DFT results

ZrNb3CN3 (space group P3m1, #156), neutral vacancy on the C sublattice (V_{C}), pure-element reservoirs, 32-atom supercell
functional: GGA-PBEsol
defect formation enthalpy ΔH_f: 1.44 eV

KNa2BiBr6 (space group R3, #146), neutral vacancy on the Na sublattice (V_{Na}) (site 2 of 2), pure-element reservoirs, 30-atom supercell
functional: SCAN+rVV10
remark: doubtful: it includes the strain energy of another functional's geometry
defect formation enthalpy ΔH_f: 4.57 eV